Relaxed structures from a DFT study of these cases:
- C on O's site with added H near the interface of amorphous HfO2 on amorphous InGa3Zn2O8
- C on O's site near the interface of amorphous HfO2 on amorphous InGa3Zn2O8

They can include metastable forms and reference structures, such as a clean host or a free molecule. Learned potentials proposed many of the starting structures, and made any amorphous part.

A periodic cell (CGa30HHf40In10O159Zn20, charge +3), relaxed in r2SCAN:
261
Lattice="11 0 0 0 11 0 0 0 25.96" pbc="T T T"
Ga 0.887 4.823 0.21
O 0.606 1.26 0.378
Ga 1.836 9.284 0.555
O 4.531 5.686 0.699
O 0.663 7.885 0.723
O 4.312 10.944 0.667
O 10.254 5.778 0.929
O 3.496 8.414 0.918
Zn 4.767 1.859 0.987
In 9.729 2.394 1.107
O 7.65 9.912 1.335
Zn 7.261 0.813 1.725
O 1.833 5.46 1.71
O 7.207 5.834 1.663
Zn 7.101 7.922 1.811
In 9.752 9.807 1.85
O 0.998 10.28 1.909
Ga 1.389 1.241 2.119
O 6.212 2.578 2.14
Zn 5.737 4.539 2.063
Ga 4.515 9.73 2.111
O 3.145 1.976 2.158
Ga 0.492 6.736 2.268
O 9.097 7.761 2.304
O 0.584 2.986 2.377
O 9.308 0.823 2.487
Ga 8.893 5.535 2.52
In 3.458 6.731 2.471
O 8.873 3.664 2.556
Zn 2.643 3.789 2.696
O 5.246 8.027 2.86
O 5.762 0.013 3.003
O 1.679 7.82 3.167
O 4.26 4.867 3.358
O 3.32 10.122 3.457
Zn 7.545 2.798 3.635
O 10.569 5.745 3.552
Zn 4.049 0.966 3.68
Ga 1.474 9.631 3.712
Ga 0.18 4.025 3.882
O 1.154 0.707 4.027
O 10.302 9.613 4.008
O 8.124 6.032 4.246
In 10.07 0.769 4.506
In 9.082 7.896 4.468
Ga 6.745 10.6 4.48
O 1.912 4.242 4.557
Ga 5.485 7.826 4.707
O 7.121 8.837 4.687
O 8.005 0.94 4.934
O 3.473 6.866 4.856
O 10.24 2.92 5.015
O 6.619 3.502 5.119
Ga 3.488 5.011 5.142
O 3.681 1.913 5.248
Ga 7.206 5.152 5.531
O 1.637 9.359 5.59
O 5.865 6.376 5.732
O 5.871 0.194 5.992
In 1.906 1.154 5.972
Zn 5.077 2.814 6.138
Ga 2.781 8.047 6.056
O 4.59 8.657 6.343
O 9.753 7.856 6.435
O 10.801 0.293 6.553
Zn 0 9.3 6.646
Ga 7.45 1.071 6.759
Ga 10.456 3.337 6.785
O 4.081 4.448 6.821
Ga 4.748 10.338 7.13
O 1.09 2.612 7.249
O 10.479 5.097 7.24
O 7.903 5.182 7.264
O 3.05 0.009 7.422
Zn 5.644 7.191 7.426
O 9.082 2.263 7.546
O 6.295 2.265 7.598
Ga 9.071 6.61 7.6
O 2.044 7.475 7.656
O 8.289 10.709 7.786
Zn 0.924 5.944 7.972
Ga 9.902 0.578 8.202
O 7.38 7.621 8.24
In 7.711 3.566 8.626
Ga 4.244 4.616 8.697
O 0.381 9.822 8.668
O 5.766 10.363 8.659
Zn 1.83 2.452 8.926
O 4.521 6.603 8.914
Ga 7.424 9.379 8.867
Ga 2.193 10.291 8.891
O 10.217 6.928 9.148
Zn 5.497 1.434 9.199
O 3.762 2.864 9.264
O 2.309 5.421 9.378
Ga 2.816 7.373 9.396
O 6.016 4.569 9.543
O 3.46 9.137 9.57
O 2.025 0.725 10.002
O 9.84 0.964 10.037
Ga 10.701 8.688 10.007
O 7.154 2.05 10.129
In 6.29 6.556 10.228
O 8.91 9.322 10.151
O 8.961 4.14 10.306
O 6.362 8.747 10.546
O 0.863 2.996 10.569
Ga 9.572 5.859 10.564
O 1.348 7.826 10.618
Ga 4.818 9.82 10.729
O 4.896 0.649 10.863
Ga 1.601 4.619 10.881
Ga 8.245 0.843 11.011
Zn 0.473 0.528 11.085
O 8.174 6.852 11.114
In 3.37 1.954 11.231
Zn 7.083 3.5 11.452
O 0.06 5.389 11.59
Ga 7.924 8.742 11.693
O 3.128 4.02 11.817
O 0.111 9.691 11.825
In 10.113 3.098 11.948
O 5.105 6.524 11.961
O 7.684 10.599 12.259
O 4.341 9.288 12.435
O 8.298 1.988 12.523
Ga 1.162 8.213 12.487
Ga 3.836 5.469 12.613
O 10.963 1.32 12.789
H 7.357 5.763 12.752
O 2.775 1.035 12.965
C 7.458 4.706 12.971
O 2.203 6.47 12.956
Zn 5.601 8.018 13.211
O 8.895 4.492 13.285
O 10.574 7.518 13.286
O 7.517 8.168 13.392
Zn 10.35 10.51 13.436
O 0.625 3.663 13.547
Hf 0.28 5.643 13.699
Zn 3.373 10.297 13.673
Hf 7.468 0.813 14.081
Hf 1.478 1.921 14.188
O 6.828 4.462 14.207
O 1.988 8.732 14.165
O 4.13 5.327 14.442
Zn 8.921 7.552 14.496
O 8.992 10.752 14.814
O 5.75 1.96 14.855
Hf 3.073 7.124 14.917
O 0.593 0.075 15.002
O 4.924 7.94 15.051
O 9.838 5.84 15.201
O 6.204 10.501 15.207
O 8.6 2.217 15.273
O 3.165 2.739 15.253
Hf 5.096 3.823 15.365
Hf 8.535 4.206 15.433
O 1.469 5.821 15.373
O 3.14 10.709 15.56
O 0.649 2.362 16.063
Hf 10.055 1.045 16.164
Hf 4.785 0.632 16.273
O 7.923 7.693 16.269
Hf 1.386 9.61 16.302
Hf 6.23 8.845 16.401
O 6.904 4.57 16.608
O 2.661 7.925 16.685
O 10.853 7.946 16.651
Hf 0.128 5.919 16.899
O 9.842 4.279 17.076
Hf 2.311 2.99 17.164
O 4.392 3.879 17.228
O 10.454 10.398 17.334
O 4.947 9.934 17.631
O 6.137 1.339 17.659
O 5.443 7.399 17.744
O 3.599 1.563 17.829
Hf 9.202 8.581 17.759
O 1.635 4.735 17.904
O 7.603 9.819 17.874
O 9.571 1.708 18.008
Hf 6.778 5.981 18.035
O 2.18 10.111 18.007
Hf 3.564 8.269 18.506
O 1.237 2.012 18.674
O 8.366 6.931 18.781
Hf 5.312 2.853 18.864
Hf 10.411 3.441 18.913
O 10.767 5.911 18.916
O 1.653 7.745 19.208
Hf 6.562 0.092 19.319
Hf 10.126 0.219 19.338
Hf 2.748 0.537 19.426
O 5.974 4.846 19.355
O 3.703 6.393 19.523
O 10.126 8.983 19.494
O 8.831 4.343 19.827
O 6.997 2.191 19.874
Hf 1.708 5.773 19.866
O 4.751 1 20.014
O 3.469 9.554 20.129
O 0.88 10.882 20.294
O 8.38 10.905 20.273
O 4.165 3.43 20.421
O 10.011 1.987 20.488
O 0.686 4.006 20.454
Hf 9.473 6.226 20.486
Hf 0.904 8.866 20.709
O 6.232 9.722 20.912
Hf 4.636 5.32 21.143
O 2.469 1.627 21.216
O 0.307 6.841 21.302
Hf 7.778 3.301 21.378
O 8.261 7.578 21.401
Hf 0.647 2.262 21.603
O 2.604 5.638 21.696
O 6.578 4.875 21.859
O 5.312 7.157 21.927
Hf 4.471 9.079 21.908
Hf 8.16 9.56 21.864
O 10.315 9.516 22.001
Hf 4.292 2.044 22.083
O 9.03 5.213 22.23
O 2.34 8.45 22.159
O 6.305 2.186 22.52
O 4.325 10.984 22.556
O 4.223 4.005 22.89
Hf 7.187 6.587 22.886
O 8.763 2.688 23.051
Hf 1.663 6.758 23.113
O 0.519 3.437 23.193
O 0.479 0.9 23.261
O 7.174 8.633 23.46
O 8.688 10.674 23.549
Hf 10.7 10.148 23.851
Hf 9.666 4.321 23.959
O 0.322 8.181 23.964
O 4.325 8.901 24.035
O 3.214 1.706 24.06
Hf 7.145 2.132 24.444
O 5.833 5.921 24.427
O 3.143 6.344 24.387
O 0.336 5.752 24.497
O 8.607 6.362 24.506
Hf 3.939 10.836 24.588
O 6.091 0.26 24.698
Hf 1.3 2.156 24.708
Hf 4.16 4.44 24.82
O 1.931 10.245 24.96
O 8.058 3.845 25.151
Hf 7.493 9.899 25.173
O 5.437 2.961 25.395
Hf 10.201 7.308 25.4
Hf 4.669 7.419 25.374
O 2.355 3.802 25.507
O 10.709 3.45 25.564
O 9.611 9.336 25.568
Zn 7.244 5.467 25.767
O 8.236 1.185 25.908
O 6.381 8.259 25.937

A periodic cell (CGa30HHf40In10O159Zn20, charge +2, net moment 1 μB), relaxed in r2SCAN:
261
Lattice="11 0 0 0 11 0 0 0 25.96" pbc="T T T"
Ga 0.908 4.813 0.203
O 0.644 1.274 0.401
Ga 1.862 9.294 0.571
O 4.561 5.689 0.696
O 0.675 7.904 0.724
O 4.359 10.955 0.674
O 10.282 5.785 0.927
O 3.528 8.426 0.909
Zn 4.795 1.871 0.996
In 9.754 2.404 1.121
O 7.669 9.921 1.325
Zn 7.285 0.821 1.736
O 1.868 5.468 1.689
O 7.242 5.848 1.672
Zn 7.127 7.936 1.815
In 9.777 9.818 1.856
O 1.029 10.293 1.929
Ga 1.424 1.258 2.142
O 6.238 2.601 2.144
Zn 5.765 4.56 2.078
Ga 4.557 9.759 2.124
O 3.181 1.998 2.179
Ga 0.531 6.744 2.258
O 9.118 7.779 2.318
O 0.611 3.001 2.394
O 9.329 0.834 2.5
Ga 8.927 5.554 2.54
In 3.494 6.757 2.457
O 8.897 3.681 2.563
Zn 2.685 3.819 2.7
O 5.279 8.058 2.858
O 5.802 0.047 3.05
O 1.725 7.83 3.15
O 4.288 4.922 3.366
O 10.617 5.76 3.544
O 3.353 10.149 3.461
Zn 7.563 2.831 3.649
Zn 4.077 0.993 3.711
Ga 1.513 9.636 3.73
Ga 0.228 4.05 3.9
O 10.33 9.643 4.013
O 1.195 0.736 4.051
O 8.19 6.052 4.274
In 10.11 0.804 4.523
In 9.095 7.942 4.482
Ga 6.784 10.66 4.543
O 1.965 4.268 4.556
Ga 5.495 7.872 4.715
O 7.141 8.886 4.694
O 3.527 6.937 4.887
O 8.051 1.006 4.969
O 10.279 2.969 5.045
O 6.618 3.581 5.095
Ga 3.518 5.08 5.158
O 3.74 1.923 5.299
Ga 7.266 5.191 5.576
O 1.659 9.345 5.595
O 5.939 6.437 5.739
In 1.932 1.213 6.006
O 5.97 0.234 6.091
Ga 2.825 8.079 6.136
Zn 5.101 2.91 6.173
O 9.765 7.922 6.447
O 4.637 8.732 6.363
O 10.838 0.339 6.566
Zn 0.036 9.344 6.669
Ga 7.549 1.175 6.819
Ga 10.481 3.418 6.815
O 4.098 4.54 6.838
O 10.644 5.185 7.237
Ga 4.784 10.403 7.172
O 1.096 2.649 7.286
O 8.011 5.198 7.295
O 3.069 0.022 7.411
Zn 5.736 7.287 7.409
O 9.143 2.322 7.597
O 6.377 2.396 7.589
Ga 9.222 6.593 7.582
O 2.113 7.534 7.743
O 8.355 10.796 7.865
Zn 1.025 5.951 8.227
Ga 10.003 0.653 8.264
O 7.418 7.701 8.3
Ga 4.282 4.712 8.748
O 0.432 9.889 8.663
In 7.739 3.609 8.783
O 5.732 10.512 8.765
Zn 1.875 2.681 8.944
O 4.619 6.731 8.881
Ga 7.518 9.465 8.928
Ga 2.238 10.361 8.915
Zn 5.474 1.57 9.127
O 3.853 2.893 9.152
O 10.29 6.956 9.153
Ga 2.949 7.467 9.471
O 6.04 4.657 9.578
O 2.474 5.522 9.558
O 3.516 9.272 9.692
O 2.031 0.824 9.963
O 7.33 1.85 10.035
Ga 10.804 8.731 10.001
O 10.061 1.085 10.121
O 9.038 9.32 10.139
O 9.171 4.154 10.216
In 6.367 6.694 10.183
Ga 9.64 5.893 10.562
O 1.399 7.856 10.598
O 6.532 8.959 10.588
O 1.301 3.217 10.71
Ga 4.97 10.06 10.704
O 5.024 1.004 11.013
Ga 8.477 0.848 11.104
In 3.255 2.109 11.217
O 8.219 6.826 11.174
Zn 0.671 0.459 11.266
Ga 1.951 4.935 11.338
Zn 6.327 2.529 11.634
O 0.077 5.375 11.582
In 10.371 3.17 11.719
O 3.587 4.106 11.743
Ga 8.091 8.717 11.733
O 5.029 6.785 11.824
O 0.19 9.666 11.876
H 7.492 4.644 12.175
O 4.62 9.623 12.449
O 8.309 10.515 12.393
Ga 4.835 5.134 12.529
Ga 1.131 8.086 12.49
O 7.881 1.899 12.619
C 6.62 4.303 12.739
O 2.611 0.925 12.818
O 10.839 1.417 12.814
O 2.096 6.347 12.837
Zn 5.609 8.14 13.169
O 10.547 7.435 13.299
O 1.233 3.709 13.361
O 7.518 8.181 13.406
Zn 10.225 10.489 13.413
O 9.592 4.145 13.504
Zn 3.311 10.257 13.61
Hf 0.173 5.49 13.703
Hf 1.516 1.94 14.143
O 6.858 4.219 14.055
O 2.073 8.636 14.067
Hf 7.482 0.735 14.244
O 4.262 5.221 14.355
Zn 8.903 7.55 14.512
Hf 3.069 6.931 14.748
O 5.777 1.9 14.91
O 4.894 7.858 14.976
O 8.984 10.637 14.994
O 0.575 10.988 14.973
O 6.133 10.442 15.201
O 3.246 2.525 15.31
Hf 8.628 4.125 15.301
O 9.754 5.893 15.263
O 8.58 2.112 15.365
Hf 5.114 3.745 15.412
O 1.442 5.738 15.358
O 3.127 10.618 15.513
O 0.649 2.359 15.992
Hf 10.095 0.965 16.177
Hf 1.422 9.512 16.227
Hf 4.713 0.598 16.251
O 7.867 7.664 16.288
O 6.891 4.591 16.44
Hf 6.155 8.775 16.354
O 2.679 7.814 16.576
O 10.842 7.927 16.642
Hf 0.112 5.902 16.876
O 9.861 4.214 17.022
Hf 2.283 2.913 17.163
O 4.362 3.832 17.249
O 10.454 10.358 17.388
O 4.889 9.858 17.595
O 6.1 1.279 17.654
O 5.415 7.324 17.705
Hf 9.17 8.572 17.733
O 3.576 1.497 17.85
O 1.609 4.655 17.903
Hf 6.794 5.939 17.938
O 7.556 9.78 17.885
O 9.579 1.675 18.018
O 2.182 10.019 17.958
Hf 3.541 8.204 18.417
O 1.204 1.932 18.638
O 8.368 6.876 18.742
Hf 5.304 2.801 18.859
Hf 10.423 3.407 18.879
O 10.765 5.846 18.903
O 1.643 7.68 19.171
Hf 6.568 0.05 19.307
Hf 10.135 0.19 19.34
O 6.005 4.793 19.277
Hf 2.759 0.438 19.42
O 3.698 6.326 19.491
O 10.097 8.904 19.498
O 8.851 4.297 19.825
Hf 1.711 5.714 19.844
O 6.999 2.151 19.863
O 4.751 0.953 20.022
O 3.483 9.489 20.087
O 0.894 10.808 20.274
O 8.383 10.872 20.267
O 4.178 3.399 20.419
O 0.712 3.95 20.438
Hf 9.462 6.198 20.449
O 10.025 1.951 20.496
Hf 0.883 8.795 20.67
O 6.235 9.69 20.915
Hf 4.645 5.298 21.101
O 2.472 1.581 21.186
O 0.304 6.788 21.29
Hf 7.784 3.266 21.358
O 8.248 7.549 21.376
Hf 0.66 2.239 21.595
O 2.617 5.606 21.68
O 6.586 4.852 21.816
Hf 8.162 9.526 21.85
O 5.312 7.128 21.916
Hf 4.467 9.046 21.88
O 10.315 9.479 21.989
Hf 4.296 2.011 22.065
O 2.338 8.416 22.129
O 9.026 5.201 22.223
O 6.309 2.161 22.515
O 4.319 10.952 22.545
O 4.236 3.982 22.878
Hf 7.2 6.554 22.869
O 8.77 2.672 23.043
Hf 1.68 6.731 23.093
O 0.53 3.416 23.188
O 0.491 0.878 23.266
O 7.196 8.6 23.458
O 8.697 10.654 23.536
Hf 10.704 10.125 23.827
Hf 9.678 4.309 23.944
O 3.228 1.685 24.047
O 0.35 8.168 23.957
O 4.337 8.883 24.022
Hf 7.161 2.123 24.437
O 5.853 5.904 24.419
O 3.161 6.329 24.376
O 0.354 5.738 24.488
O 8.629 6.357 24.498
Hf 3.965 10.82 24.582
O 6.115 0.242 24.683
Hf 1.318 2.138 24.707
Hf 4.182 4.428 24.798
O 1.964 10.249 24.975
O 8.062 3.85 25.129
Hf 7.511 9.879 25.163
O 5.451 2.948 25.386
Hf 10.225 7.299 25.391
Hf 4.688 7.408 25.364
O 2.374 3.789 25.495
O 10.721 3.445 25.562
O 9.627 9.328 25.559
Zn 7.27 5.473 25.773
O 8.254 1.2 25.913
O 6.402 8.246 25.935

A periodic cell (CGa30HHf40In10O159Zn20, charge +2, net moment 1 μB), relaxed in r2SCAN:
261
Lattice="11 0 0 0 11 0 0 0 25.96" pbc="T T T"
Ga 0.91 4.819 0.205
O 0.638 1.264 0.391
Ga 1.857 9.287 0.566
O 4.554 5.69 0.704
O 0.682 7.89 0.72
O 4.331 10.951 0.669
O 10.276 5.778 0.929
O 3.519 8.421 0.914
Zn 4.79 1.863 0.992
In 9.757 2.397 1.113
O 7.676 9.917 1.335
Zn 7.285 0.821 1.718
O 1.858 5.46 1.703
O 7.236 5.842 1.662
Zn 7.126 7.929 1.817
In 9.78 9.817 1.855
O 1.027 10.284 1.926
Ga 1.42 1.245 2.135
O 6.241 2.591 2.133
Zn 5.761 4.551 2.072
Ga 4.538 9.742 2.111
O 3.175 1.983 2.171
Ga 0.522 6.742 2.262
O 9.129 7.774 2.303
O 0.611 2.988 2.385
O 9.334 0.833 2.498
Ga 8.927 5.546 2.515
In 3.483 6.739 2.47
O 8.902 3.673 2.559
Zn 2.68 3.799 2.705
O 5.265 8.043 2.858
O 5.787 0.033 3.001
O 1.713 7.829 3.15
O 4.284 4.889 3.365
O 10.607 5.754 3.549
O 3.352 10.131 3.467
Zn 7.568 2.809 3.635
Zn 4.072 0.974 3.703
Ga 1.509 9.631 3.735
Ga 0.217 4.039 3.883
O 1.194 0.718 4.048
O 10.325 9.632 4.014
O 8.168 6.056 4.23
In 10.108 0.791 4.521
In 9.102 7.924 4.472
Ga 6.779 10.624 4.474
O 1.948 4.246 4.561
Ga 5.478 7.866 4.712
O 7.139 8.858 4.671
O 8.039 0.962 4.944
O 3.489 6.886 4.869
O 10.282 2.953 5.033
O 6.614 3.554 5.078
Ga 3.51 5.038 5.161
O 3.713 1.936 5.264
Ga 7.231 5.187 5.503
O 1.647 9.315 5.599
O 5.909 6.42 5.719
O 5.908 0.193 5.992
In 1.933 1.206 6.007
Ga 2.785 8.017 6.122
Zn 5.09 2.876 6.15
O 4.603 8.67 6.349
O 9.759 7.892 6.443
O 10.849 0.328 6.557
Zn 0.023 9.324 6.663
Ga 7.482 1.062 6.776
Ga 10.506 3.388 6.799
O 4.117 4.512 6.841
Ga 4.765 10.354 7.128
O 7.962 5.212 7.221
O 1.121 2.649 7.295
O 10.555 5.131 7.325
O 3.062 0.004 7.403
Zn 5.695 7.22 7.416
O 6.342 2.304 7.546
O 9.15 2.296 7.556
Ga 9.146 6.617 7.607
O 2.064 7.445 7.716
O 8.358 10.743 7.815
Ga 9.978 0.621 8.235
Zn 0.957 5.898 8.263
O 7.417 7.644 8.279
In 7.746 3.597 8.562
O 5.801 10.405 8.636
O 0.39 9.869 8.666
Ga 4.269 4.668 8.762
O 4.587 6.64 8.901
Ga 7.462 9.425 8.888
Ga 2.215 10.338 8.902
Zn 1.836 2.659 8.994
Zn 5.51 1.511 9.172
O 3.833 2.884 9.169
O 10.211 6.948 9.193
Ga 2.877 7.401 9.448
O 6.104 4.617 9.581
O 2.396 5.49 9.592
O 3.491 9.183 9.579
O 2.005 0.788 9.971
O 7.253 2.017 10.003
Ga 10.731 8.731 10.018
O 9.955 1.049 10.081
In 6.354 6.66 10.202
O 8.956 9.346 10.173
O 8.918 4.187 10.347
O 6.432 8.857 10.545
Ga 9.572 5.912 10.636
O 1.347 7.883 10.594
O 1.191 3.155 10.738
Ga 4.861 9.909 10.711
O 4.904 0.735 10.825
Ga 8.319 0.919 11.018
Zn 0.559 0.494 11.168
In 3.352 2.029 11.198
O 8.167 6.857 11.246
Zn 7.232 3.561 11.3
Ga 1.878 4.838 11.367
O 0.02 5.343 11.597
O 3.552 4.064 11.717
Ga 7.966 8.804 11.731
In 10.285 3.127 11.863
O 5.112 6.702 11.896
O 0.136 9.69 11.88
O 7.795 10.677 12.276
O 4.421 9.393 12.416
O 8.298 2.127 12.478
Ga 1.14 8.102 12.483
Ga 4.726 5.111 12.585
O 0.009 1.387 12.844
O 2.093 6.372 12.838
O 2.819 1.019 12.931
C 6.226 3.836 12.962
H 5.75 2.846 13.097
Zn 5.616 8.106 13.205
O 10.549 7.457 13.29
O 1.263 3.768 13.361
O 7.523 8.29 13.434
Zn 10.429 10.517 13.483
O 9.613 4.221 13.579
Zn 3.349 10.27 13.65
Hf 0.183 5.543 13.729
Hf 7.514 0.811 14.12
Hf 1.601 2.001 14.144
O 6.845 4.234 14.088
O 2.02 8.666 14.106
O 4.227 5.262 14.424
Zn 8.909 7.586 14.489
Hf 3.065 6.986 14.772
O 9.039 10.747 14.826
O 0.648 0.039 15.034
O 5.84 1.934 14.997
O 4.903 7.898 15.012
O 6.227 10.502 15.202
O 8.609 2.175 15.323
Hf 8.62 4.19 15.345
O 9.759 5.964 15.303
O 3.301 2.565 15.361
O 1.451 5.782 15.38
Hf 5.13 3.786 15.468
O 3.195 10.611 15.548
O 0.688 2.413 15.99
Hf 10.119 1.045 16.153
Hf 4.764 0.638 16.271
O 7.899 7.744 16.274
Hf 1.444 9.54 16.255
Hf 6.182 8.829 16.357
O 6.895 4.669 16.482
O 2.705 7.843 16.605
O 10.883 7.969 16.674
Hf 0.126 5.943 16.895
O 9.873 4.245 17.026
Hf 2.305 2.945 17.193
O 4.382 3.872 17.302
O 10.423 10.404 17.352
O 4.933 9.903 17.63
O 6.123 1.313 17.693
O 5.44 7.376 17.734
Hf 9.187 8.605 17.736
O 3.599 1.524 17.872
O 1.624 4.687 17.921
O 7.581 9.819 17.9
O 9.6 1.72 18
Hf 6.789 5.977 17.999
O 2.189 10.049 17.988
Hf 3.564 8.23 18.441
O 1.217 1.957 18.65
O 8.389 6.912 18.75
Hf 5.314 2.819 18.894
Hf 10.43 3.444 18.891
O 10.774 5.863 18.919
O 1.659 7.701 19.184
Hf 6.576 0.064 19.32
Hf 10.14 0.221 19.324
O 6.013 4.818 19.33
Hf 2.771 0.468 19.436
O 3.716 6.356 19.513
O 10.125 8.953 19.493
O 8.849 4.328 19.828
O 7.011 2.17 19.89
Hf 1.724 5.739 19.859
O 4.76 0.976 20.049
O 3.484 9.514 20.108
O 0.889 10.85 20.287
O 8.399 10.893 20.276
O 4.173 3.419 20.441
O 10.021 1.982 20.486
O 0.719 3.972 20.451
Hf 9.475 6.219 20.465
Hf 0.898 8.831 20.674
O 6.246 9.704 20.928
Hf 4.653 5.313 21.128
O 2.477 1.6 21.203
O 0.315 6.816 21.296
Hf 7.795 3.288 21.37
O 8.257 7.566 21.385
Hf 0.659 2.247 21.595
O 2.623 5.625 21.695
O 6.593 4.865 21.85
O 5.324 7.145 21.931
Hf 4.476 9.06 21.892
Hf 8.177 9.547 21.858
O 10.326 9.489 22
Hf 4.301 2.026 22.081
O 2.343 8.437 22.144
O 9.042 5.213 22.229
O 6.314 2.176 22.529
O 4.328 10.964 22.556
O 4.239 3.995 22.894
Hf 7.207 6.573 22.88
O 8.777 2.68 23.049
Hf 1.681 6.75 23.102
O 0.531 3.423 23.191
O 0.495 0.887 23.265
O 7.208 8.616 23.468
O 8.705 10.668 23.545
Hf 10.714 10.134 23.838
Hf 9.684 4.315 23.951
O 0.342 8.171 23.964
O 4.341 8.889 24.03
O 3.229 1.692 24.058
Hf 7.162 2.128 24.442
O 5.852 5.916 24.428
O 3.159 6.339 24.388
O 0.355 5.744 24.495
O 8.628 6.357 24.506
Hf 3.957 10.823 24.586
O 6.112 0.25 24.7
Hf 1.317 2.146 24.707
Hf 4.18 4.437 24.813
O 1.952 10.241 24.966
O 8.073 3.844 25.144
Hf 7.515 9.891 25.17
O 5.454 2.956 25.393
Hf 10.22 7.304 25.397
Hf 4.688 7.414 25.372
O 2.375 3.793 25.503
O 10.727 3.447 25.564
O 9.632 9.334 25.566
Zn 7.265 5.465 25.768
O 8.26 1.19 25.91
O 6.397 8.261 25.943
